Simulation summary

Within PBEsol, ZnTe in P6₃mc is found to have a computed Eg of 1.3 eV. When ZnTe (cubic, F-43m) is measured, the band gap is 2.2 eV (298 K).